Computed values

compound  space group  system  method  remark  result
adsorbate-free GaN(101̄0)  -  band of the rock of CH3 bonded to N (the 3rd highest in wavenumber of 3 such; one mode per cell) at the reacting site after the step SiMe3(NMe2) → SiMe3* + NMe2*, A_cell = 1.0 nm²  r²SCAN+rVV10  not checked against measurements; the product may have lower forms  infrared intensity I_⊥ (per cell, field perpendicular to the surface plane) 0.0 km/mol
a Ga dangling bond (backed by two As and one O) near the interface of Al2O3 on cation-terminated In0.5Ga0.5As(001)  -  0.5 Å into the In0.5Ga0.5As from interface 1, the upper cation-terminated (001) face of In0.5Ga0.5As against Al2O3, total charge 0, reaction: among the atoms of Ga• + NH3, a step that breaks N-H and forms Ga-H and Al-O  HISS + transition-state theory with a kT/h prefactor  one path at one site in one model; a more direct path may be much lower; an end point may not be fully relaxed; the path dips below its end; the products have a lower arrangement; not checked against measurements  log10(k_rev/s⁻¹) with zero-point energy correction at 125 °C 9.4; log10(k_rev/s⁻¹) with zero-point energy correction at 400 °C 11.0
alpha-Al2O3  R-3c  N on O's site next to a vacancy of O, net spin 1 μB at charge +2 and 0 μB at charge +1, in a metastable form at charge +1  DFT (r2SCAN)  such energies were too low in their lab check  vertical PL energy, conduction band electron captured by the defect at q = +2 4.36 eV; vertical photoionization energy for hole emission from charge state +2 2.79 eV
the reaction HCHO* → CH2* + O* on Ir(111) precovered with 7.8 Cl per nm²  -  1.03 nm² cell  optB88-vdW//rev-vdW-DF2  the same calculation in rev-vdW-DF2 missed its lab check on clean surfaces' barriers; the layer rearranges into a higher form than its reference, and a lower one may exist; an adsorbed state may be short-lived; the barrier may be too high, as the path starts above the reactants' lowest state; the search may have missed a lower arrangement of the layer; a lower path, on which other bonds change too, may exist  E_TS − E_IS, with the adsorbed reactant as initial state 2.21 eV
amorphous In-Zn-O with In:Zn = 2:1  -  O atom (bonded to 4 In; 3.27 Å from the defect) at an O vacancy with one H 3.3 Å away (charge -1; as H on metal; the missing O was bonded to 3 In and 1 Zn; the metals nearest to the vacant site are In at 1.8 Å, In at 1.9 Å, In at 2.0 Å, In at 3.4 Å and In at 3.5 Å)  LAK on r²SCAN geometries  such values missed their lab check; a learned potential made the glass; metals trap two of the electrons, and in HSE06 such forms are almost never as stable as charge +1  NQCC C_Q for ¹⁷O 2.88 MHz
adsorbed Pd atom (Pd_ad) on free-standing monolayer 1T-SnSe₂  -  -  rev-vdW-DF2  the adatom has sunk in, nearly as a split interstitial; such values missed their lab check  (+1/0) thermodynamic transition level above the valence band edge 0.08 eV; (+1/0) thermodynamic transition level below the conduction band edge 0.64 eV; (+1/0) charge transition level relative to the vacuum level -6.10 eV
the aqueous cleavage of the Si-C bond of Si(OH)3-CH3 (a cluster model of a low-k organosilicate) by HF  -  2 further explicit waters, etchant at 1 mol/L, associative path  ωB97M-V/SMD//B3LYP-D4  this method missed its lab check  electronic energy of the reactant complex relative to the isolated reactants -36.0 kJ/mol; electronic energy of the first saddle point (Si–F bond making with 2 H transfers) relative to the separated-reactant asymptote 15.0 kJ/mol; electronic energy of INT (adduct) relative to infinitely separated reactants 4.3 kJ/mol; electronic energy ΔE_el of the second TS (H transfer with rupture of the Si–C bond) referenced to the infinitely separated reactants 106.6 kJ/mol; electronic energy of the post-reaction complex with respect to the separated reactants -141.7 kJ/mol
Ge-O bond breaking in the cluster Ge(GeH₃)₃-OGeH₃, modelling the native oxide of germanium, by HF in aqueous solution  -  3 added explicit waters, c(etchant) = 1 mol/L, along the associative path  ωB97M-V/SMD//B3LYP-D4  this method missed its lab check; rough, as its top isn't a saddle  maximum Gibbs energy rise from the reactants or any minimum to a later transition state at 25 °C 66.9 kJ/mol; log10(k_Eyring/s⁻¹) per bond at 25 °C with 1 mol/L etchant 1.1; dilute-limit log k at 25 °C (k = second-order Eyring rate constant per bond in M⁻¹ s⁻¹) 1.1